Simulation summary

With DD-PBE0 on HSE06 geometries, we obtain for Zr substituting for Si complexed with a vacancy on the O sublattice in α-quartz silicon dioxide (charge -1, spin 1/2, about C1 symmetry, nucleus: O with 1 Si at 1.58 Å and 1 Zr at 2.01 Å, 2.01 Å from the atom with the most spin) a ¹⁷O A$_{iso}$ of -3.81 MHz, a uniaxial hyperfine constant b of the oxygen-17 nucleus (A∥ = a + 2b) of -4.65 MHz, a nuclear quadrupole coupling constant of ¹⁷O of -2.52 MHz and a site spin magnetisation (Voronoi-cell integration) of 0.049 electrons.

Calculations on the N interstitial complexed with the N interstitial in monoclinic hafnium dioxide (P2$_{1}$/c) (charge -1, spin 1/2, about Ci symmetry, nucleus: O with 4 Hf at 2.15 to 2.26 Å, 4.54 Å from the atom with the most spin, mean of 2 alike) with r2SCAN on HSE06 geometries (remark: in a test radical the isotropic part was over 25% off the all-electron value) yield a ¹⁷O A$_{iso}$ of -2.88 MHz and a uniaxial hyperfine constant b of the oxygen-17 nucleus (A∥ = a + 2b) of -0.57 MHz.

Calculations on the N interstitial in ordered Hf$_{0.5}$Zr$_{0.5}$O$_{2}$ (Pc) (polar orthorhombic phase, Hf and Zr in alternate (001) planes, charge -2, spin 1/2, about C1 symmetry, nucleus: O with 1 N at 2.05 Å, 3 Zr at 2.12 to 2.75 Å and 1 Hf at 2.14 Å, part of the defect, 2.05 Å from the atom with the most spin) with DFT-HSE06 (remark: this charge is never the stable one) yield a ¹⁷O A$_{iso}$ of -88.9 MHz, a uniaxial hyperfine constant b of the oxygen-17 nucleus (A∥ = a + 2b) of -33.9 MHz, a site spin magnetisation (Voronoi-cell integration) of 0.206 electrons, an atomic s spin population ρ$_{s}$ (PAW sphere) of 0.011 electrons and a PAW-sphere p spin population of the atom of 0.174 electrons.

Calculations on P substituting for Al in alpha-aluminium oxide (charge -3, spin 1/2, about C1 symmetry, nucleus: O with 3 Al at 1.82 to 1.87 Å and 1 P at 1.87 Å, 1.87 Å from the atom with the most spin) with r2SCAN on HSE06 geometries (remark: this charge is never the stable one; in a test radical the isotropic part was over 25% off the all-electron value) yield a ¹⁷O A$_{iso}$ of -55.6 MHz and a uniaxial hyperfine constant b of the oxygen-17 nucleus (A∥ = a + 2b) of -11.6 MHz.

With DD-PBE0 on HSE06 geometries, we obtain for a vacancy of N in Si2N2O (Cmc21) (charge +2, spin 1/2, about C1 symmetry, nucleus: O with 2 Si at 1.59 to 1.67 Å, 3.64 Å from the atom with the most spin) (remark: this charge is never the stable one) a ¹⁷O A$_{iso}$ of -43.2 MHz, a uniaxial hyperfine constant b of the oxygen-17 nucleus (A∥ = a + 2b) of -4.84 MHz, a nuclear quadrupole coupling constant of ¹⁷O of -5.64 MHz and a site spin magnetisation (Voronoi-cell integration) of 0.037 electrons.

With DFT-HSE06, we obtain for Al on Ge's site in rutile GeO2 (P42/mnm) (charge 0, spin 1/2, about Cs symmetry, nucleus: O with 3 Ge at 1.86 to 1.92 Å, 2.65 Å from the atom with the most spin, mean of 2 alike) a ¹⁷O A$_{iso}$ of -1.69 MHz, a uniaxial hyperfine constant b of the oxygen-17 nucleus (A∥ = a + 2b) of -4.08 MHz, a nuclear quadrupole coupling constant of ¹⁷O of 7.60 MHz, a nuclear quadrupole coupling asymmetry η of 0.10, a site spin magnetisation (Voronoi-cell integration) of 0.019 electrons and a PAW-sphere p spin population of the atom of 0.018 electrons.

Calculations on a vacancy on the Mg sublattice in rock-salt magnesia (charge +2, spin 2, about D4h symmetry, nucleus: O with 5 Mg at 2.13 to 2.25 Å, with the most spin, mean of 4 alike) with PBEsol on HSE06 geometries (remark: HSE06, which gave the structure, may spread the hole too far; not a gapped ground state in this method) yield a ¹⁷O A$_{iso}$ of -6.19 MHz, a uniaxial hyperfine constant b of the oxygen-17 nucleus (A∥ = a + 2b) of -15.4 MHz, a nuclear quadrupole coupling constant of ¹⁷O of -7.02 MHz and a site spin magnetisation (Voronoi-cell integration) of 0.512 electrons.

Calculations on Al substituting for Ti in tetragonal strontium titanium oxide (charge 0, spin 1/2, about C1 symmetry, nucleus: O with 1 Al at 1.92 Å, 1 Ti at 2.16 Å and 3 Sr at 2.75 to 2.81 Å, with the most spin) with DD-PBE0 on HSE06 geometries (remark: this charge is never the stable one; some of the distortion may be the host's own) yield a ¹⁷O A$_{iso}$ of -32.3 MHz, a uniaxial hyperfine constant b of the oxygen-17 nucleus (A∥ = a + 2b) of -97.3 MHz, a nuclear quadrupole coupling constant of ¹⁷O of -11.3 MHz and a site spin magnetisation (Voronoi-cell integration) of 0.641 electrons.

With DD-PBE0 on HSE06 geometries, we obtain for a vacancy on the Sn sublattice complexed with the H interstitial in rutile stannic oxide (charge -2, spin 1/2, about C1 symmetry, nucleus: O with 3 Sn at 2.07 to 2.08 Å, 2.65 Å from the atom with the most spin) a ¹⁷O A$_{iso}$ of -11.2 MHz, a uniaxial hyperfine constant b of the oxygen-17 nucleus (A∥ = a + 2b) of -11.0 MHz, a nuclear quadrupole coupling constant of ¹⁷O of 5.85 MHz and a site spin magnetisation (Voronoi-cell integration) of 0.059 electrons.

With DD-PBE0 on HSE06 geometries, we obtain for Sn substituting for Zr in baddeleyite (zirconium oxide) (charge +1, spin 1/2, about C1 symmetry, nucleus: O with 3 Zr at 2.05 to 2.22 Å, 2.65 Å from the atom with the most spin) a ¹⁷O A$_{iso}$ of -13.5 MHz, a uniaxial hyperfine constant b of the oxygen-17 nucleus (A∥ = a + 2b) of -15.5 MHz, a nuclear quadrupole coupling constant of ¹⁷O of -1.98 MHz and a site spin magnetisation (Voronoi-cell integration) of 0.092 electrons.

Calculations on interstitial H next to interstitial O in bixbyite In2O3 (Ia-3) (charge 0, spin 1/2, about C1 symmetry, nucleus: O with 4 In at 2.12 to 2.26 Å and 1 O at 2.42 Å, 2.42 Å from the atom with the most spin) with DFT-HSE06 (remark: this charge is never the stable one) yield a ¹⁷O A$_{iso}$ of -30.0 MHz, a uniaxial hyperfine constant b of the oxygen-17 nucleus (A∥ = a + 2b) of -18.9 MHz, a nuclear quadrupole coupling constant of ¹⁷O of -1.12 MHz, a nuclear quadrupole coupling asymmetry η of 0.76, a site spin magnetisation (Voronoi-cell integration) of 0.106 electrons and an atomic s spin population ρ$_{s}$ (PAW sphere) of 0.004 electrons.

With DFT-HSE06, we obtain for Fe on Ti's site in rutile TiO2 (P42/mnm) (charge -2, spin 2, about D2h symmetry, nucleus: O with 2 Ti at 1.86 Å and 1 Fe at 2.10 Å, 2.1 Å from the atom with the most spin, mean of 4 alike) a ¹⁷O A$_{iso}$ of -9.31 MHz, a uniaxial hyperfine constant b of the oxygen-17 nucleus (A∥ = a + 2b) of -1.49 MHz, a nuclear quadrupole coupling constant of ¹⁷O of 1.25 MHz, a nuclear quadrupole coupling asymmetry η of 0.78, a site spin magnetisation (Voronoi-cell integration) of 0.034 electrons and an atomic s spin population ρ$_{s}$ (PAW sphere) of 0.004 electrons.

With PBEsol on HSE06 geometries, we obtain for Si substituting for Zn complexed with a vacancy on the Zn sublattice in wurtzite zinc(II) oxide (charge +2, spin 1, about Cs symmetry, nucleus: O with 4 Zn at 1.95 to 1.98 Å, 3.03 Å from the atom with the most spin, mean of 2 alike) a ¹⁷O A$_{iso}$ of -0.40 MHz, a uniaxial hyperfine constant b of the oxygen-17 nucleus (A∥ = a + 2b) of -3.21 MHz, a nuclear quadrupole coupling constant of ¹⁷O of -0.59 MHz and a site spin magnetisation (Voronoi-cell integration) of 0.045 electrons.

Calculations on a vacancy of O in beta-Ga2O3 (C2/m) (charge +1, spin 1/2, on the O site with 3 Ga at a mean 1.91 Å, about Cs symmetry, nucleus: O with 4 Ga at 1.92 to 2.09 Å, 4.23 Å from the atom with the most spin) with PBEsol on HSE06 geometries (remark: this charge is never the stable one) yield a ¹⁷O A$_{iso}$ of -30.2 MHz, a uniaxial hyperfine constant b of the oxygen-17 nucleus (A∥ = a + 2b) of -1.96 MHz, a nuclear quadrupole coupling constant of ¹⁷O of -2.54 MHz and a site spin magnetisation (Voronoi-cell integration) of 0.018 electrons.

Calculations on a vacancy of Hf in HfSiO4 (I41/amd) (charge +2, spin 1, about C2 symmetry, nucleus: O with 1 Si at 1.70 Å and 1 Hf at 2.34 Å, with the most spin, mean of 2 alike) with PBEsol on HSE06 geometries (remark: the state is in doubt) yield a ¹⁷O A$_{iso}$ of -10.1 MHz, a uniaxial hyperfine constant b of the oxygen-17 nucleus (A∥ = a + 2b) of -47.2 MHz, a nuclear quadrupole coupling constant of ¹⁷O of -9.40 MHz and a site spin magnetisation (Voronoi-cell integration) of 0.647 electrons.

With DD-PBE0 on HSE06 geometries, we obtain for a Zn-on-Ga antisite complexed with the H interstitial in IGZO (P2/m) (Ga and Zn ordered in rows, charge +1, spin 1/2, about C1 symmetry, nucleus: O with 2 Ga at 1.90 to 2.14 Å and 2 Zn at 1.98 to 2.02 Å, 2.62 Å from the atom with the most spin) a ¹⁷O A$_{iso}$ of -12.3 MHz, a uniaxial hyperfine constant b of the oxygen-17 nucleus (A∥ = a + 2b) of -13.2 MHz, a nuclear quadrupole coupling constant of ¹⁷O of -2.53 MHz and a site spin magnetisation (Voronoi-cell integration) of 0.074 electrons.